Compound; Case; Theory; Remark; Result
an isolated pair of neutral He and Co atoms; lowest electronic state found; scalar-relativistic r2SCAN; -; "energy of the next electron configuration found above the lowest (0.1 Å apart) 0.69 eV; energy of the next electron configuration found above the lowest (0.125 Å apart) 0.20 eV; energy of the next electron configuration found above the lowest (0.15 Å apart) 0.20 eV; energy of the next electron configuration found above the lowest (0.2 Å apart) 0.70 eV; energy of the next electron configuration found above the lowest (0.25 Å apart) 1 eV; energy of the next electron configuration found above the lowest (1.1 Å apart) 0.77 eV"
one Mo adatom on free-standing monolayer 1T-PtSe2 with one Pt vacancy; -; HSE06+rVV10 on r2SCAN+rVV10 geometries; "not checked against measurements; a much deeper state that heals the lattice may be missing; leaving the opening costs more; a lower state that displaces an atom of the sheet isn't counted"; barrier to pass through the sheet from its deepest site 3.41 eV
non-crystalline In–Ga–Zn oxide with [In]:[Ga]:[Zn] = 2:3:1; "O atom (bonded to 3 In; 3.28 Å from the defect) at an O vacancy holding one H (charge +1; as H on metal; the missing O was bonded to 1 In and 2 Ga; nearest metals Ga at 1.7 Å, In at 2.0 Å, Ga at 2.8 Å, Ga at 2.9 Å and Ga at 3.3 Å)"; LAK on r2SCAN geometries; "such values missed their lab check; a learned potential made the glass"; quadrupole coupling C_Q of ¹⁷O 2.73 MHz
H impurity replacing O at the 180° DW on (100) in the polar o-phase (Pca2_1) of Hf0.5Zr0.5O2; with the tetragonal pattern reversed and the polar layers in register, cations ordered in planes that alternate along c, charge +1, defect at (0.25, 0.75, 0.25) of the non-polar parent's cell, 3-fold O site, one defect per 51 Å² of wall, wall moving with oxygen crossing the cation plane; r2SCAN on r2SCAN+rVV10 geometries; not checked against measurements; barrier for the same area of wall without the defect 0.105 eV
H/Si(001)-(2×1), H-covered everywhere but the reaction site; "reaction Cl* + H* → HCl(g) (recombinative desorption; both atoms leave one Si atom) with both atoms from the first of two neighbouring top atoms that aren't dimerised (SiH-Cl and SiH-H), 2.36 nm² cell"; RPBE//r2SCAN+rVV10; not checked against measurements; "reaction energy (to the separated products) 1.85 eV; reaction energy (to the adsorbed products, before desorption) 1.82 eV; desorption energy of the gaseous product 0.03 eV"
α-Al2O3(0001) slab with a fluorinated surface holding 10.2 F per nm²; reaction Al* + 3 F* + pyridine(g) → Al vacancy + AlF3(py)(g) (py = pyridine) at a top Al atom (originally bonded to 3 F and 3 O), in a rebuilt form of the surface, 1.37 nm² cell; RPBE//r2SCAN+rVV10; "not checked against measurements; the starting site has a lower form; the surface has many rebuilt forms, and lower ones may exist"; overall reaction energy per atom removed 1.31 eV
clean Ru(0001); "surface Ru atom (bonded to H and 9 Ru; level with the adsorbate-free surface's top heavy atom) beside intact adsorbed Hf(NEtMe)4, coverage 0.63 per nm²"; RPBE ΔSCF on r2SCAN+rVV10 geometries; its lab check passed, but had no case like this; "core-level Ru 3d5/2 binding energy (from the Fermi level, calibrated to one measured line) 279.68 eV; core-level Ru 3d5/2 binding-energy shift (relative to the substrate's own line) -0.31 eV"
Ru at the Σ11 (113)[1-10] symmetric tilt grain boundary in fcc Cu; one solute atom per 0.85 nm²; DFT (r2SCAN); not checked against measurements; free-surface segregation energy from a substitutional site in bulk Cu (negative if bound) (solute left where the cleavage finds it) 0.70 eV
oxidative addition Ru(C6H6)(g) + HCl(g) → RuH(C6H6)Cl(g); -; ωB97X-D3(BJ) (ωB97X-V for some structures); -; "reaction entropy at 298 K and 1 bar -131.8 J/(mol K); zero-point contribution to the reaction enthalpy 11.6 kJ/mol"
bare Ru(0001) vs. methylated a-SiO2 as a SiOCH model (2.8 nm⁻² Si-CH3, 1.4 nm⁻² OH); "initial uptake of bis(ethylcyclopentadienyl)ruthenium after the inhibitor 1,2,4-triazole (100 Pa; a full layer wherever it stays), precursor at 10 Pa"; transition-state theory on optB88-vdW//r2SCAN+rVV10 (no better than guessing on published processes); "r2SCAN+rVV10 missed its lab check on sticking probabilities; first steps on ideal surfaces, not a film's selectivity; one patch of a glass that a learned potential made; the slab may have a lower form; this approach missed its lab check on selectivity; uptake on Ru(0001) is rough; uptake on SiOCH may be too high"; "log10 of the uptake rate on Ru(0001) over that on SiOCH (250 °C) 9.4; log10 of the uptake rate on Ru(0001) over that on SiOCH (350 °C) 7.0"
gas-phase reaction AsCl2(OiPr) → AsCl2 + OiPr; -; a collision-limit estimate on r2SCAN-D4//PBE0-D3(BJ); not checked against measurements; "log10 of an upper bound on the high-pressure rate constant in s⁻¹ (200 °C) -13.1; log10 of an upper bound on the high-pressure rate constant in s⁻¹ (300 °C) -7.3; log10 of an upper bound on the high-pressure rate constant in s⁻¹ (400 °C) -3.3"
the gas-phase dissociative electron attachment e⁻ + nPrOH → nPr + OH⁻; parent molecule: 1-propanol; r2SCAN-D4//ωB97X-D3(BJ); not checked against measurements; thermochemical threshold energy at 0 K 2.07 eV